Simulation summary

| crystal | symmetry | system | method | remark | result |
|---|---|---|---|---|---|
| tetragonal Ag2MnAlS4 | I-4 | neutral Ag vacancy (site 1 of 2), 32-atom cell, from the pure elements | HSE | doubtful: it includes the strain energy of another functional's geometry | formation energy 1.79 eV |
| tetragonal La2Rh3ZnP4 | P-4m2 | - | r²SCAN | - | electronic density of states near the Fermi level (within about 0.4 eV) 0.351 states/eV per atom |
| trigonal HfTiSi2O8 | P3 | neutral O vacancy (site 3 of 4), 36-atom cell, from the pure elements | GGA-PBEsol | - | formation energy 5.83 eV |
| monoclinic CsAuSe2S(001) surface | C2/c | 10.6 Å film | r²SCAN | - | calculated lowest direct band-gap energy E_dir 1.988 eV |
| α-KB3H8 | - | Ga atom occupying a B lattice site (4-fold site), 1 in 12 | ωB97X | - | calculated maximum gap around the Fermi energy 11.88 eV; calculated E_LUMO − E_HOMO 11.88 eV |
| tetragonal Cd5S4Se(100) surface | I-4 | 4.6 Å film | r²SCAN | - | surface energy σ 0.66 J m⁻² |
| tetragonal CsCu4S3 | P4/mmm | - | HSE12s | - | electronic density of states near the Fermi level (within about 0.4 eV) 0.370 states/eV per atom |
| Au3In | Pm-3m | neutral C interstitial, 32-atom cell, Au-rich | GGA-PBEsol | doubtful | formation energy 3.82 eV |